At the PBE level, rock salt BaSe(110) (9.4 Å film) shows an average nearest-neighbor distance of 3.175 angstrom, a film thickness t from the outermost nuclear positions of 6.898 angstrom and a shortest interatomic distance of 3.161 angstrom.
At the PBE level, MoN(11-20) (space group P63/mmc, no. 194) (7.1 Å film) shows an average nearest-neighbor distance of 2.102 angstrom, a film thickness t from the outermost nuclear positions of 5.604 angstrom and a shortest interatomic distance of 2.046 angstrom.
According to PBE, WTiO4(100) (space group Cmmm, no. 65) (10.0 Å film) has an average nearest-neighbor distance of 1.919 angstrom, a film thickness t from the outermost nuclear positions of 9.290 angstrom and a shortest interatomic distance of 1.809 angstrom.
According to PBE, the (001) surface of rock-salt ZrN (space group Fm-3m) (11.5 Å film) has an average nearest-neighbor distance of 2.256 angstrom, a film thickness t from the outermost nuclear positions of 9.331 angstrom and a shortest interatomic distance of 2.188 angstrom.
At the PBE level, the (10-10) surface of Ag2Ga (space group P-62m) (13.6 Å film) shows an average nearest-neighbor distance of 2.743 angstrom, a film thickness t from the outermost nuclear positions of 11.63 angstrom and a shortest interatomic distance of 2.683 angstrom.
According to PBE, zinc blende NbN(110) (11.8 Å film) has an average nearest-neighbor distance of 2.022 angstrom, a film thickness t from the outermost nuclear positions of 10.37 angstrom and a shortest interatomic distance of 1.948 angstrom.
According to PBEsol, RhPb2(101) (space group I4/mcm, no. 140) (8.8 Å film) has an average nearest-neighbor distance of 2.763 angstrom, a film thickness t from the outermost nuclear positions of 7.212 angstrom and a shortest interatomic distance of 2.680 angstrom.
According to PBE, Li3PS2Se2(110) (space group Fmm2, no. 42) (5.8 Å film) has an average nearest-neighbor distance of 2.236 angstrom, a film thickness t from the outermost nuclear positions of 4.167 angstrom and a shortest interatomic distance of 2.030 angstrom.